Cl6Fr2Ni in Fm-3m, (110) surface plane, thickness t = 3.6 Å / HISS+SOC (remark: doubtful: it includes the strain energy of another functional's geometry) / γ_surf: 0.1 J/m^2
Br2Cl2Cs2Pb in I4/mmm, (100) surface plane, thickness t = 14.0 Å / r2SCAN / γ_surf: 0.1 J/m^2
SrInAlGe2 in P3m1, (11-20) surface, 8.7 Å film / LDA (remark: doubtful: it includes the strain energy of another functional's geometry) / γ_surf: 0.8 J/m^2
ordered InP0.5Sb0.5 in P2_1/m, (010) surface plane, thickness t = 11.0 Å / PET-OMAD-S (machine-learned potential) / γ_surf: 0.4 J/m^2
FH4K5 in Immm, (100) surface plane, thickness t = 5.9 Å / r²SCAN+rVV10 / γ_surf: 0.4 J/m^2
Au5Cu in P-62m, (10-10) surface plane, thickness t = 17.0 Å / HSEsol (remark: doubtful: it includes the strain energy of another functional's geometry) / γ_surf: 1.2 J/m^2
InN6Sc2Y3 in Cmmm, (010) surface plane, thickness t = 14.2 Å / GAM (remark: doubtful: it includes the strain energy of another functional's geometry) / γ_surf: 0.8 J/m^2
O2Sr in Cmcm, (100) surface plane, thickness t = 12.9 Å / r2SCAN / γ_surf: 0.4 J/m^2
CdO3Zn2 in Cc, (010) surface plane, thickness t = 15.1 Å / HISS (remark: doubtful: it includes the strain energy of another functional's geometry) / γ_surf: 1.0 J/m^2
IrNiSi in F-43m, (110) surface plane, thickness t = 11.5 Å / PET-OMat-S (machine-learned potential) / γ_surf: 2.0 J/m^2
As2BaPt2 in I4/mmm, (100) surface plane, thickness t = 4.5 Å / LDA (remark: doubtful: it includes the strain energy of another functional's geometry) / γ_surf: 1.2 J/m^2
Ag4AlLa5 in P4/mmm, (101) surface plane, thickness t = 11.0 Å / HSE06 (remark: doubtful: it includes the strain energy of another functional's geometry) / γ_surf: 1.0 J/m^2
AgBS2 in C2/c, (001) surface, 9.2 Å film / BEEF-vdW (remark: doubtful: it includes the strain energy of another functional's geometry) / γ_surf: 0.3 J/m^2
Fe5Ga in Cmmm, (100) surface plane, thickness t = 5.9 Å / r2SCAN / γ_surf: 2.3 J/m^2
AgPd2Sn in Fm-3m, (110) surface plane, thickness t = 4.5 Å / r²SCAN+SOC / γ_surf: 1.0 J/m^2
Hf2Zr3N4 in P-3m1, (10-10) surface, 5.6 Å film / r2SCAN / γ_surf: 2.5 J/m^2